Task: estimate the DFT (PBEsol) result for a P substitutional on S (P_S) (5-fold site) in strontium yttrium copper sulfide SrYCuS3 (Cmcm) (1 in 18).
Answer: substitutional energy 2.6 eV

Task: estimate the r2SCAN meta-GGA result for I substituting for Se (site 3 of 3) in a sheet of VPtSe3Te (8.33% I).
Answer: out-of-plane distance between the outermost atoms 3.386 angstrom, average bond length at the dopant site (3 nearest neighbors) 2.911 angstrom and relative variation of the area per atom 1.126 %

Q: What does MACE-MPA-0 (machine-learned potential) give for a Li substitutional on Nb (Li_Nb) in intermetallic NbRh (P4/mmm) (1 in 16)?
A: The substitutional energy is 0.5 eV.

Task: estimate the DFT-LDA result for the (110) surface of Mo3Cr4 (I4/mmm) (8.4 Å film) (remark: doubtful: it includes the strain energy of another functional's geometry).
Answer: surface energy per unit area 3.4 J/m2

Q: What does DFT (PBEsol) give for a neutral C antisite on the Cl site (C_Cl) in a sheet of CoC4N2H4Cl2 (26-atom cell, from the pure elements) (remark: doubtful)?
A: The formation energy is 4.6 eV.

Task: estimate the HSE06 hybrid DFT result for a neutral Sr vacancy defect (Vac_Sr) in SrRu2GeAs (I4mm) (25-atom cell).
Answer: electronic density of states near the Fermi level (within about 0.4 eV) 0.404 states/eV per atom

Task: estimate the r2SCAN meta-GGA result for a Si substitutional on Sb (Si_Sb) in Sr2CdAsSb (Cmc21) (1 in 6).
Answer: unit-cell edge length a 4.519 angstrom, b-axis length 17.19 angstrom, c-axis lattice parameter 8.050 angstrom, average bond length at the dopant site (8 nearest neighbors) 3.187 angstrom and change in average atomic volume -0.889 %

Q: What does HSE06 hybrid DFT give for the (100) surface of Cd4FeOSe4 (I-4) (13.6 Å film)?
A: The highest spin magnetic moment among all atomic sites is 3.553 Bohr magnetons.